{"formula": "RbTeOF5", "sg": "P1, no. 1", "xc": "r2SCAN meta-GGA", "shear modulus μ [GPa]": 9, "Young modulus [GPa]": 22}
{"formula": "pyrite platinum diphosphide(100) slab", "xc": "r2SCAN meta-GGA", "γ_surf [J/m^2]": 1.60}